Computed values

rVV10 gives Hf3SSe2Te3 (space group P3m1) an elastic constant C33 of 41.77 GPa, an elastic constant C44 of 11.35 GPa and a Poisson's ratio (Voigt–Reuss–Hill average) of 0.240.